Simulation summary

Q: What does harmonic transition-state theory on RPBE//rev-vdW-DF2 give for *BH3 → *BH2 + *H on N(CH3)2*-precovered Mo(110), 4.5 N(CH3)2* nm⁻² (1.12 nm² cell) (remark: the layer rearranges into a higher form than its reference, and a lower one may exist)?
A: The log₁₀ of the forward rate constant kf (s⁻¹) at 200 °C is 12.7, the log₁₀ of the forward rate constant kf (s⁻¹) at 300 °C is 12.8, the log₁₀ of the forward rate constant kf (s⁻¹) at 400 °C is 12.9 and the log10 of the reverse rate coefficient in s⁻¹ per surface site at 300 °C, for unit coverages of the reacting species is 10.1.

Task: estimate the harmonic transition-state theory on optB88-vdW//rev-vdW-DF2 result for the reaction Ir(acac)3* → Ir(CH3C(O)CC(CH3)O)(acac)2* + H* on Ir(111) precovered with 23.0 B per nm² (1.61 nm² cell, acac: acetylacetonate) (remark: the same calculation in rev-vdW-DF2 missed its lab check on clean surfaces' barriers; the layer has a lower arrangement that the search missed; the barrier may be too high, as the path starts above the reactants' lowest state; the search may have missed a lower arrangement of the layer; may be too fast, as any rise to the separated fragments isn't counted).
Answer: log₁₀ of the forward rate constant kf (s⁻¹) at 200 °C -3.7, log₁₀ of the forward rate constant kf (s⁻¹) at 300 °C -1.0, log₁₀ of the forward rate constant kf (s⁻¹) at 400 °C 0.9 and log10 of the probability of reaction per surface impingement from the gas at 300 °C -2.8